Calculated properties

| formula | case | functional | remark | ΔBE(In 3d) relative to the In mean in the defect-free film [eV] |
|---|---|---|---|---|
| reduced-density amorphous InGaZnO₄ (ρ = 5.24 g cm⁻³) | In atom (neighbours O at 2.04, 2.04, 2.05 and 2.10 Å; nearest metal Ga at 3.04 Å), defect-free, melt-quenched sample 8 | LAK ΔSCF on r²SCAN geometries | not checked against measurements; a learned potential made the glass | 0.00 |
| amorphous In-Ga-Zn oxide (In:Ga:Zn = 5:1:6) | In atom (with a share of the trapped electrons; neighbours O at 2.20, 2.23 and 2.25 Å; nearest metal Zn at 2.72 Å; 1.54 Å from the defect) at an O vacancy (charge 0; the missing O was bonded to 3 In and 1 Zn; nearest metals In at 1.5 Å, Zn at 1.8 Å, In at 2.3 Å, In at 2.9 Å and Zn at 3.3 Å) | HSE06 ΔSCF on r²SCAN geometries | not checked against measurements; a learned potential made the glass | -0.06 |